ordered Ta0.5Nb1.5AsBi in Cm, -3% biaxial strain in the (010) plane by GGA-PBEsol => mean atomic volume 19.1 A^3/atom
ordered Mg0.25Cd0.25Zn0.5S in Pm, +3% biaxial strain in the (001) plane, other dimensions held by HSE06@PBE => calculated bandgap 2.68 eV